At the DFT-PBEsol level, the point defect Co_{Al}[0] in rhombohedral AlCo3Sc2 (R-3m) (pure-element reservoirs, 24-atom supercell) shows a formation energy of 0.4 eV.
According to DFT-HSE06, the point defect Va_{Ga}[0] in monoclinic AuGaSe2 (Cc) (pure-element reservoirs, 32-atom supercell) (remark: doubtful: it includes the strain energy of another functional's geometry) has a formation energy of 3.8 eV.
At the DFT-HSE06 level, the point defect O_{i}[0] in monoclinic AsP2Sb3Sc6 (C2/m) (pure-element reservoirs, 36-atom supercell) (remark: doubtful: it includes the strain energy of another functional's geometry) shows a formation energy of -1.6 eV.
At the DFT-r2SCAN level, the point defect Va_{Cu}[0] in orthorhombic AlCuPt2 (Pmmm) (pure-element reservoirs, 32-atom supercell) shows a formation energy of 0.9 eV.
According to DFT-PBEsol, a neutral Al-on-Hf antisite (next to 4 Al and 8 Hf) in Hf6InAl (P4/mmm) (32-atom cell, from the pure elements) has a formation energy of -0.1 eV.
According to optPBE-vdW, the point defect Va_{Pt}[0] (site 1 of 4) in tetragonal Cu2GaPt9 (P4/mmm) (pure-element reservoirs, 48-atom supercell) (remark: doubtful: it includes the strain energy of another functional's geometry) has a formation energy of 0.2 eV.
According to r²SCAN+SOC, the point defect Ge_{Nb}[0] (next to 2 Ge and 12 Nb) in orthorhombic GeNb8 (Fmmm) (36-site supercell, μ_Ge at the Ge-rich limit) (remark: doubtful: it includes the strain energy of another functional's geometry) has a formation energy of -1.1 eV.
At the DFT-HSE06 level, the point defect Zn_{La}[0] (site 1 of 2) in orthorhombic AlLaZn (Imm2) (pure-element reservoirs, 24-atom supercell) (remark: doubtful: it includes the strain energy of another functional's geometry) shows a formation energy of 2.2 eV.
According to SOGGA, a neutral Nb vacancy in Nb3Zn (Pm-3n) (32-atom cell, Zn-rich) (remark: doubtful: it includes the strain energy of another functional's geometry) has a formation energy of 2.4 eV.
At the TM level, the point defect O_{i}[0] in trigonal ordered MoS0.5Te1.5 (P3m1) (pure-element reservoirs, 36-atom supercell) (remark: doubtful: it includes the strain energy of another functional's geometry) shows a formation energy of 0.7 eV.
At the r²SCAN+SOC level, the point defect Va_{Te}[0] (next to 1 Cd, 2 Mg and 1 Zn) in orthorhombic CdMg2Te4Zn (Amm2) (pure-element reservoirs, 48-atom supercell) (remark: doubtful: it includes the strain energy of another functional's geometry) shows a formation energy of 3.1 eV.
At the MACE-MPA-0 (machine-learned potential) level, the point defect Va_{Br}[0] (site 2 of 3) in monoclinic BiBr5Sr4 (C2/m) (pure-element reservoirs, 30-atom supercell) shows a formation energy of 3.8 eV.
According to DFT (LDA), the point defect Pt_{Te}[0] in monoclinic PtSeTe (P2_1/m) (pure-element reservoirs, 24-atom supercell) (remark: doubtful: it includes the strain energy of another functional's geometry) has a formation energy of 1.3 eV.
At the r²SCAN+rVV10 level, the point defect N_{i}[0] in triclinic Cl4NV (P-1) (pure-element reservoirs, 36-atom supercell) shows a formation energy of 0.3 eV.
At the PET-OMat-S (machine-learned potential) level, the point defect Ga_{In}[0] (site 1 of 4) in triclinic AsGa2In2P3 (P1) (pure-element reservoirs, 32-atom supercell) shows a formation energy of -0.3 eV.
At the SevenNet-0 (machine-learned potential) level, the point defect Hg_{Cd}[0] (site 2 of 4) in monoclinic Cd4HgMgS6 (Cm) (pure-element reservoirs, 36-atom supercell) shows a formation energy of 1.1 eV.
At the DFT-r2SCAN level, a neutral F interstitial in Ga2Al3As4Sb (Imm2) (30-atom cell, from the pure elements) shows a formation energy of -3.0 eV.
At the r²SCAN+D3(BJ) level, the point defect S_{i}[0] in trigonal HfSSe (P3m1) (pure-element reservoirs, 45-atom supercell) shows a formation energy of 1.1 eV.
At the MACE-MPA-0 (machine-learned potential) level, the point defect Va_{Pd}[0] in tetragonal CuHfPd2 (P4/mmm) (pure-element reservoirs, 32-atom supercell) shows a formation energy of 2.3 eV.
According to DFT-r2SCAN, the point defect As_{Sb}[0] in tetragonal Al4AsP2Sb (I-4) (pure-element reservoirs, 40-atom supercell) has a formation energy of -0.9 eV.
At the MACE-MPA-0 (machine-learned potential) level, the point defect Al_{Ti}[0] (next to 3 Al, 3 Ni, 5 Ru and 3 Ti) in trigonal AlNiRu2Ti2 (P3m1) (pure-element reservoirs, 36-atom supercell) shows a formation energy of -0.1 eV.
At the MACE-MPA-0 (machine-learned potential) level, the point defect Zr_{i}[0] in tetragonal Ba2O6TiZr (P4mm) (pure-element reservoirs, 30-atom supercell) shows a formation energy of 5.4 eV.
At the DFT-r2SCAN level, the point defect Va_{Au}[0] in orthorhombic AgAuK2O4 (Amm2) (pure-element reservoirs, 32-atom supercell) shows a formation energy of 4.6 eV.
At the DFT-PBEsol level, a neutral vanadium-on-aluminum antisite in Heusler AlV3 (32-site supercell, μ_V at the V-rich limit) shows a formation energy of -0.5 eV.